DFT results

Y$_{5}$Ni$_{2}$Rh$_{3}$ in R-3m, (10-14) face by r2SCAN -> E$_{vac}$ − E$_{F}$ 3.0 eV